Compound & Space group & Case & Method & Remark & Result \\
\hline
rhombohedral MnZnTe$_{2}$ & No. 160 & - & DFT-LDA & not the ground state; doubtful: the moment doesn't fit the electron count, so bands are partly filled on this k-mesh & largest spin moment on one atom 4.567 μB \\
Mg2Cd2SeTe3 & Pmmm & neutral Se vacancy, 32-atom cell & DFT (PBEsol) & - & density of states within about 0.4 eV of the Fermi level 0.123 states/eV per atom \\